We ran PBEsol on r2SCAN+rVV10 geometries on an interstitial O at a 180° DW on (100) in polar orthorhombic (Pca21) Hf₀.₅Zr₀.₅O₂ (with the tetragonal pattern reversed and the polar layers in register, cations ordered in planes that alternate along c, charge -2, defect at (0, 0, 0.5) of the non-polar parent's cell, one defect per 51 Å² of wall) (remark: not checked against measurements; uncorrected for its images' field, which can attract the wall) and found that its size of its energy difference between the two domains is 0.010 eV.